Computed values

YAgTe2 [P-42_1m], temperature: 300, bands: hse06, doping: 20 / Boltzmann transport at a constant relaxation time (r²SCAN's bands fitted to HSE06's, with spin-orbit coupling) / Seebeck coefficient at 300 K and an electron concentration of 10²⁰ cm⁻³ in the constant relaxation time approximation -134 uV/K / electron conductivity effective mass m*c (n = 10²⁰ cm⁻³, T = 300 K) 0.62 m0 / Nv*K* for electrons (n = 10²⁰ cm⁻³, T = 300 K) 2.5 / n-type PF_max (300 K, τ = 10 fs) 9.2 μW/(cm K²) / n-type PF_max (best axis, 300 K, τ = 10 fs) 19.1 μW/(cm K²) / n-type PF_best/PF_worst at 300 K and the optimal doping for the best axis 4.4